Simulation summary

Q: What does r2SCAN give for V5Ga2C3 (R-3m)?
A: The theoretical density is 6.38 g/cm^3, the E_compound − E_competing phases is -1 meV atom⁻¹, the energy of cohesion is 5.78 eV per atom and the N(EF) is 0.51 per eV per atom.

Task: estimate the r2SCAN result for the (331) surface of Sc2Ti2O7 (Fd-3m).
Answer: surface formation energy 0.97 J/m²

Task: estimate the r2SCAN+rVV10 result for a (011) slab of monoclinic Ge(SeO₃)₂ (P2₁/c, No. 14).
Answer: electron affinity (semilocal DFT) 2.96 eV and ionisation energy I at the semilocal level 7.79 eV

Task: estimate the r2SCAN result for a (11-22) slab of trigonal BiCo₂O₆ (P-31m, No. 162).
Answer: work function Φ 6.17 eV

Task: estimate the r2SCAN+rVV10 result for tetragonal Hf₄Bi₃Te (P4mm, No. 99).
Answer: theoretical density 11.77 g/cm^3, E_compound − E_competing phases 1 meV atom⁻¹, energy of cohesion 5.03 eV per atom and N(EF) 0.40 per eV per atom

Task: estimate the the study of a defect (r2SCAN, against HSE06's band edges) result for interstitial C in MgB7 (Imma).
Answer: defect formation energy (DFE) with EF at the center of the band gap, under defect-favoring growth conditions 3.98 eV and energy to form the interstitial from its elemental reservoir at a mid-gap Fermi level 3.50 eV

Q: What does r2SCAN+rVV10 give for rhombohedral In₃Se₄ (R-3m, No. 166)?
A: The E_form is -0.59 eV per atom.

Task: estimate the r2SCAN result for a (100) slab of triclinic Li₃TlNb₈O₂₂ (P1, No. 1).
Answer: surface formation energy 0.83 J/m²

Q: What does r2SCAN give for Cu2ZnO4 (I41/amd)?
A: The theoretical density is 5.57 g/cm^3, the E_compound − E_competing phases is 41 meV atom⁻¹ and the energy of cohesion is 3.81 eV per atom.

Task: estimate the r2SCAN result for Nb2Ni3Si (P63/mmc).
Answer: magnetic moment per atom 0.51 μB per atom

Task: estimate the r2SCAN result for BaNdMn2O5 (P4/mmm).
Answer: E_compound − E_competing phases -41 meV atom⁻¹

Task: estimate the r2SCAN+rVV10 result for orthorhombic CdSnSbP (I2₁2₁2₁, No. 24).
Answer: cell volume per atom 29.5 Å3/atom

Task: estimate the HSE06 with spin-orbit coupling result for triclinic Bi₁₅AlO₂₄ (P1, No. 1).
Answer: spin splitting at the bottom of the conduction band with the HSE06 hybrid functional 10 meV, HSE06 k-linear spin-splitting coefficient at the CBM 0.27 eV Å, proportion of Rashba-type spin texture at the CB edge calculated with HSE06 17 %, fraction of the CBM spin texture along a single axis (HSE06) 74 %, overall uniaxial spin fraction at the conduction band minimum in HSE06 74 % and valley splitting Δv of the valence band edge at the HSE06 level 0.000 meV

Task: estimate the r2SCAN+rVV10 result for rhombohedral GaAlSb₂ (R3m, No. 160).
Answer: cell volume per atom 28.8 Å3/atom

Task: estimate the r2SCAN+U result for Ca16CrMo15O48 (P-1).
Answer: E_form -2.64 eV per atom

Task: estimate the r2SCAN result for rhombohedral Pd₃Tl₂Se₂ (R-3m, No. 166).
Answer: theoretical density 9.88 g/cm^3, E_compound − E_competing phases -18 meV atom⁻¹, energy of cohesion 3.47 eV per atom and N(EF) 0.50 per eV per atom